HSE06 (partly with r2SCAN force constants) + T-matrix and Boltzmann transport predicts that substitutional Al in cubic diamond (carbon) (defect conc. 1E20/cm3, q = +1, 2 unpaired e⁻, excl. free-carrier scattering) (remark: the same calculation in r2SCAN missed its lab check on dopants that give free carriers; leaves out scattering by the defect's spin or reorientation; rough, as its spin state depends on the k-points) has a mean defect scattering rate of 4 THz phonons of 0.61 ns⁻¹, a mean defect scattering rate of 6 THz phonons of 3.8 ns⁻¹, a mean defect scattering rate of 8 THz phonons of 23 ns⁻¹, a mean defect scattering rate of 12 THz phonons of 250 ns⁻¹, a mean defect scattering rate of 16 THz phonons of 160 ns⁻¹ and a mean defect scattering rate of 24 THz phonons of 120 ns⁻¹.
HSE06 (partly with r2SCAN force constants) + T-matrix and Boltzmann transport gives substitutional Fe on the Zn site in ZnInGaO4 (indium gallium zinc oxide) (R3m) (ordered configuration, +1 charge state, 5 unpaired spins, carrier scattering excluded, defect density 1e20 cm⁻³) (remark: the same calculation in r2SCAN missed its lab check on dopants that give free carriers; the defect's scattering is probably a little low; leaves out scattering by the defect's spin or reorientation; the real, disordered material conducts heat much less well) a mean defect scattering rate of 0.5 THz phonons of 0.0031 ns⁻¹, a mean defect scattering rate of 1 THz phonons of 0.047 ns⁻¹, a mean defect scattering rate of 1.5 THz phonons of 0.28 ns⁻¹, a mean defect scattering rate of 2 THz phonons of 1.3 ns⁻¹, a mean defect scattering rate of 3 THz phonons of 15 ns⁻¹ and a mean defect scattering rate of 4 THz phonons of 15 ns⁻¹.
HSE06 (partly with r2SCAN force constants) + T-matrix and Boltzmann transport predicts that substitutional As on the N site in wurtzite gallium nitride (P63mc) (defect conc. 1E20/cm³, charge 0) (remark: the same calculation in r2SCAN missed its lab check) has a mean defect scattering rate of 1 THz phonons of 0.073 ns⁻¹, a mean defect scattering rate of 1.5 THz phonons of 0.47 ns⁻¹, a mean defect scattering rate of 2 THz phonons of 2.1 ns⁻¹, a mean defect scattering rate of 3 THz phonons of 54 ns⁻¹, a mean defect scattering rate of 4 THz phonons of 87 ns⁻¹ and a mean defect scattering rate of 6 THz phonons of 57 ns⁻¹.
r2SCAN + T-matrix and Boltzmann transport predicts that substitutional As on the O site in m-hafnium oxide (1×10²⁰ cm⁻³ defects of net charge -1, arsenic shifted from the triply coordinated oxygen position on relaxation, scattering by free electrons and holes omitted) (remark: this method missed its lab check on dopants that give free carriers; the defect's scattering is probably a little low; the host's anharmonic force constants fit less well than usual) has a mean defect scattering rate of 1.5 THz phonons of 9.6 ns⁻¹, a mean defect scattering rate of 2 THz phonons of 74 ns⁻¹, a mean defect scattering rate of 3 THz phonons of 100 ns⁻¹, a mean defect scattering rate of 4 THz phonons of 95 ns⁻¹, a mean defect scattering rate of 6 THz phonons of 140 ns⁻¹ and a mean defect scattering rate of 8 THz phonons of 140 ns⁻¹.
HSE06 (partly with r2SCAN force constants) + T-matrix and Boltzmann transport gives substitutional W on the Si site in 4H-silicon carbide (4H structure, k site of the Si sublattice, defect charge +2, 1e20 defects per cm³, phonon-carrier scattering excluded) (remark: the same calculation in r2SCAN missed its lab check on dopants that give free carriers; the defect's scattering is probably a little low; from a small supercell, whose images affect the defect strongly) a mean defect scattering rate of 2 THz phonons of 3.9 ns⁻¹, a mean defect scattering rate of 3 THz phonons of 61 ns⁻¹, a mean defect scattering rate of 4 THz phonons of 620 ns⁻¹, a mean defect scattering rate of 6 THz phonons of 140 ns⁻¹, a mean defect scattering rate of 8 THz phonons of 89 ns⁻¹ and a mean defect scattering rate of 12 THz phonons of 93 ns⁻¹.
HSE06 (partly with r2SCAN force constants) + T-matrix and Boltzmann transport gives substitutional Hf on the Mg site in MgO (magnesium oxide) (Fm-3m) (N_defect = 1e20 cm^-3, charge state +2, free-carrier scattering omitted) (remark: the same calculation in r2SCAN missed its lab check on dopants that give free carriers; the defect's scattering is probably a little low) a mean defect scattering rate of 2 THz phonons of 5.4 ns⁻¹, a mean defect scattering rate of 3 THz phonons of 70 ns⁻¹, a mean defect scattering rate of 4 THz phonons of 470 ns⁻¹, a mean defect scattering rate of 6 THz phonons of 110 ns⁻¹, a mean defect scattering rate of 8 THz phonons of 99 ns⁻¹ and a mean defect scattering rate of 12 THz phonons of 200 ns⁻¹.
r2SCAN + T-matrix and Boltzmann transport gives substitutional P on the O site in wurtzite zinc oxide (P63mc) (charge state q = 0, spin S = 1/2, defect density 1×10²⁰ cm⁻³) (remark: this method missed its lab check; leaves out scattering by the defect's spin or reorientation; the change in the bonds probably reaches beyond the atoms calculated; the longest shear waves are probably too slow) a mean defect scattering rate of 0.5 THz phonons of 0.30 ns⁻¹ and a mean defect scattering rate of 1 THz phonons of 3.9 ns⁻¹.
r2SCAN + T-matrix and Boltzmann transport gives the Al vacancy in wurtzite aluminum nitride (P63mc) (N_defect = 1e20 cm^-3, charge state -3, free-carrier scattering omitted) (remark: this method missed its lab check on dopants that give free carriers; the defect's scattering is probably a little low; a lower structure may have been missed; this charge state may not be the stable one) a mean defect scattering rate of 2 THz phonons of 1.4 ns⁻¹, a mean defect scattering rate of 3 THz phonons of 8.8 ns⁻¹, a mean defect scattering rate of 4 THz phonons of 100 ns⁻¹, a mean defect scattering rate of 6 THz phonons of 140 ns⁻¹, a mean defect scattering rate of 8 THz phonons of 170 ns⁻¹ and a mean defect scattering rate of 12 THz phonons of 140 ns⁻¹.
HSE06 (partly with r2SCAN force constants) + T-matrix and Boltzmann transport gives F on As's site in zinc-blende GaAs (F-43m) (charge +2, F relaxed off the site, no free-carrier scattering, 1e20 defects/cm³) (remark: the same calculation in r2SCAN missed its lab check on dopants that give free carriers; the defect's scattering is probably a little low) a mean defect scattering rate of 0.5 THz phonons of 0.17 ns⁻¹, a mean defect scattering rate of 1 THz phonons of 3.5 ns⁻¹, a mean defect scattering rate of 1.5 THz phonons of 29 ns⁻¹, a mean defect scattering rate of 2 THz phonons of 85 ns⁻¹, a mean defect scattering rate of 3 THz phonons of 86 ns⁻¹ and a mean defect scattering rate of 4 THz phonons of 100 ns⁻¹.
HSE06 (partly with r2SCAN force constants) + T-matrix and Boltzmann transport gives the O vacancy in beta-gallium oxide (C2/m) (O position with three nearest neighbors, two of them octahedral Ga, defect charge +2, 1E20 defects/cc, scattering by mobile carriers not included) (remark: the same calculation in r2SCAN missed its lab check on dopants that give free carriers; the defect's scattering is probably a little low; the longest shear waves are probably too slow; a lower structure may have been missed; this charge state may not be the stable one) a mean defect scattering rate of 1 THz phonons of 2.4 ns⁻¹.
PBEsol (partly with r2SCAN force constants) + T-matrix and Boltzmann transport predicts that the In vacancy in c-indium oxide (indium site of C2 point symmetry, charge q = -3, scattering from mobile carriers omitted, [defect] = 1 × 10²⁶ m⁻³) (remark: the same calculation in r2SCAN missed its lab check on dopants that give free carriers; the defect's scattering is probably a little low; the change in the bonds probably reaches beyond the atoms calculated; a lower structure may have been missed; this charge state may not be the stable one) has a mean defect scattering rate of 0.5 THz phonons of 0.17 ns⁻¹, a mean defect scattering rate of 1 THz phonons of 2.7 ns⁻¹, a mean defect scattering rate of 1.5 THz phonons of 14 ns⁻¹, a mean defect scattering rate of 2 THz phonons of 43 ns⁻¹, a mean defect scattering rate of 3 THz phonons of 98 ns⁻¹ and a mean defect scattering rate of 4 THz phonons of 110 ns⁻¹.
PBEsol (partly with r2SCAN force constants) + T-matrix and Boltzmann transport predicts that substitutional P on the O site in corundum (alumina) (N_defect = 1e20 cm^-3, charge state -1, free-carrier scattering omitted) (remark: the same calculation in r2SCAN missed its lab check on dopants that give free carriers; the defect's scattering is probably a little low) has a mean defect scattering rate of 2 THz phonons of 1.5 ns⁻¹, a mean defect scattering rate of 3 THz phonons of 9.3 ns⁻¹, a mean defect scattering rate of 4 THz phonons of 53 ns⁻¹, a mean defect scattering rate of 6 THz phonons of 250 ns⁻¹, a mean defect scattering rate of 8 THz phonons of 210 ns⁻¹ and a mean defect scattering rate of 12 THz phonons of 220 ns⁻¹.
PBEsol (partly with r2SCAN force constants) + T-matrix and Boltzmann transport predicts that substitutional Nb on the In site in zincblende indium phosphide (F-43m) (N_defect = 1e20 cm^-3, charge state +2, free-carrier scattering omitted) (remark: the same calculation in r2SCAN missed its lab check on dopants that give free carriers; the defect's scattering is probably a little low; from a small supercell, whose images affect the defect strongly) has a mean defect scattering rate of 0.5 THz phonons of 0.11 ns⁻¹, a mean defect scattering rate of 1 THz phonons of 3.7 ns⁻¹, a mean defect scattering rate of 1.5 THz phonons of 44 ns⁻¹, a mean defect scattering rate of 2 THz phonons of 70 ns⁻¹ and a mean defect scattering rate of 3 THz phonons of 30 ns⁻¹.
PBEsol (partly with r2SCAN force constants) + T-matrix and Boltzmann transport predicts that a vacancy on N's site in wurtzite InN (P63mc) (charge +3, no free-carrier scattering, 1e20 defects/cm³) (remark: the same calculation in r2SCAN missed its lab check on dopants that give free carriers; the defect's scattering is probably a little low; the host's gap nearly or wholly closes in this functional; a lower structure may have been missed; this charge state may not be the stable one) has a mean defect scattering rate of 0.5 THz phonons of 0.11 ns⁻¹, a mean defect scattering rate of 1 THz phonons of 2.0 ns⁻¹, a mean defect scattering rate of 1.5 THz phonons of 24 ns⁻¹, a mean defect scattering rate of 2 THz phonons of 120 ns⁻¹, a mean defect scattering rate of 3 THz phonons of 86 ns⁻¹ and a mean defect scattering rate of 4 THz phonons of 62 ns⁻¹.
HSE06 (partly with r2SCAN force constants) + T-matrix and Boltzmann transport gives substitutional O on the N site in beta-silicon nitride (P63/m) (site: N 2c (3-fold axis), charge state: -1, 1E20 defects/cc, w/o free-carrier scattering) (remark: the same calculation in r2SCAN missed its lab check on dopants that give free carriers; the defect's scattering is probably a little low; this method makes the pure crystal's conductivity far too high) a mean defect scattering rate of 2 THz phonons of 0.45 ns⁻¹, a mean defect scattering rate of 3 THz phonons of 6.3 ns⁻¹, a mean defect scattering rate of 4 THz phonons of 8.3 ns⁻¹, a mean defect scattering rate of 6 THz phonons of 130 ns⁻¹, a mean defect scattering rate of 8 THz phonons of 130 ns⁻¹ and a mean defect scattering rate of 12 THz phonons of 140 ns⁻¹.
HSE06 (partly with r2SCAN force constants) + T-matrix and Boltzmann transport gives B on P's site in zinc-blende GaP (F-43m) (charge -2, no free-carrier scattering, 1e20 defects/cm³) (remark: the same calculation in r2SCAN missed its lab check on dopants that give free carriers; the defect's scattering is probably a little low) a mean defect scattering rate of 0.5 THz phonons of 0.0013 ns⁻¹, a mean defect scattering rate of 1 THz phonons of 0.025 ns⁻¹, a mean defect scattering rate of 1.5 THz phonons of 0.13 ns⁻¹, a mean defect scattering rate of 2 THz phonons of 0.68 ns⁻¹ and a mean defect scattering rate of 3 THz phonons of 22 ns⁻¹.
r2SCAN + T-matrix and Boltzmann transport gives substitutional C in c-silicon (defect conc. 1E20/cm³, charge 0) (remark: this method missed its lab check) a mean defect scattering rate of 1 THz phonons of 0.020 ns⁻¹, a mean defect scattering rate of 1.5 THz phonons of 0.12 ns⁻¹, a mean defect scattering rate of 2 THz phonons of 0.43 ns⁻¹, a mean defect scattering rate of 3 THz phonons of 4.0 ns⁻¹, a mean defect scattering rate of 4 THz phonons of 31 ns⁻¹ and a mean defect scattering rate of 6 THz phonons of 120 ns⁻¹.
HSE06 (partly with r2SCAN force constants) + T-matrix and Boltzmann transport gives the Mg interstitial in zincblende Ge0.5Si0.5 (ordered structure, +2 charge state, defect concentration 1×10²⁰ cm⁻³, electron-phonon scattering neglected) (remark: the same calculation in r2SCAN missed its lab check on dopants that give free carriers; the real, disordered material conducts heat much less well) a mean defect scattering rate of 0.5 THz phonons of 0.0025 ns⁻¹, a mean defect scattering rate of 1 THz phonons of 0.049 ns⁻¹, a mean defect scattering rate of 1.5 THz phonons of 0.34 ns⁻¹, a mean defect scattering rate of 2 THz phonons of 1.7 ns⁻¹, a mean defect scattering rate of 3 THz phonons of 28 ns⁻¹ and a mean defect scattering rate of 4 THz phonons of 56 ns⁻¹.
r2SCAN + T-matrix and Boltzmann transport gives substitutional S on the As site in cubic boron arsenide (N_defect = 1e20 cm^-3, charge state +1, free-carrier scattering omitted) (remark: this method missed its lab check on dopants that give free carriers) a mean defect scattering rate of 1.5 THz phonons of 0.082 ns⁻¹, a mean defect scattering rate of 2 THz phonons of 0.25 ns⁻¹, a mean defect scattering rate of 3 THz phonons of 1.3 ns⁻¹, a mean defect scattering rate of 4 THz phonons of 5.1 ns⁻¹, a mean defect scattering rate of 6 THz phonons of 35 ns⁻¹ and a mean defect scattering rate of 8 THz phonons of 53 ns⁻¹.